Simulation summary

PBEsol gives Ce2Co15Ga2 in R-3m a log₁₀(TK/K) of 4.0, an empty-shell (4f⁰) fraction of cerium in the Kondo model of 45 % and an average 4f hybridisation strength Δ in the 3 eV window just below EF of 239 meV.

PBEsol predicts that CePt₄Al₄ in Cmme, No. 67 has a log₁₀(TK/K) of 1.7, an empty-shell (4f⁰) fraction of cerium in the Kondo model of 3 % and an average 4f hybridisation strength Δ in the 3 eV window just below EF of 78 meV.

PBEsol gives CeFe₈Ni₄ in I4/mmm, No. 139 a log₁₀(TK/K) of 3.9, an empty-shell (4f⁰) fraction of cerium in the Kondo model of 45 % and an average 4f hybridisation strength Δ in the 3 eV window just below EF of 206 meV.

PBEsol gives Ce₃Si₂B₁₂ in Cmmm, No. 65 a log₁₀(TK/K) of 2.4, an empty-shell (4f⁰) fraction of cerium in the Kondo model of 4 % and an average 4f hybridisation strength Δ in the 3 eV window just below EF of 97 meV.

PBEsol predicts that CeAl₂Si₂ in P3̄m1, No. 164 has a log₁₀(TK/K) of 0.5, an empty-shell (4f⁰) fraction of cerium in the Kondo model of 1 % and an average 4f hybridisation strength Δ in the 3 eV window just below EF of 87 meV.